{"formula": "Ba2HfSe2S2", "sg": "I4/mmm", "xc": "r²SCAN with spin–orbit coupling", "remark": "The undoped crystal's own electrons and holes change the coefficient by 10 μV/K or more up to 10¹⁹ per cm³ at 900 K, and the second set's often at heavier doping and lower temperature too. Those values hang on the gap, and on giving electrons and holes the same relaxation time. r2SCAN usually makes a gap too narrow. HSE06 gives these bands a gap of 1.27 eV", "intrinsic carrier concentration at 600 K [cm^-3]": 1.6e+16, "intrinsic carrier concentration at 900 K [cm^-3]": 5.7e+17}
{"formula": "half-Heusler TiIrSb", "sg": "F-43m", "xc": "HSE06 with spin–orbit coupling", "intrinsic carrier concentration at 900 K [cm^-3]": 2.1e+16}
{"formula": "Mg2Ir5SiB2", "sg": "P4/mbm", "xc": "HSE06 with spin–orbit coupling", "intrinsic carrier concentration at 300 K [cm^-3]": 4.3e+21, "intrinsic carrier concentration at 600 K [cm^-3]": 4.3e+21, "intrinsic carrier concentration at 900 K [cm^-3]": 4.4e+21}
{"formula": "BaScS2F", "sg": "P4/mmm, tetragonal", "xc": "r²SCAN with spin–orbit coupling", "intrinsic carrier concentration at 900 K [cm^-3]": 2.5e+15}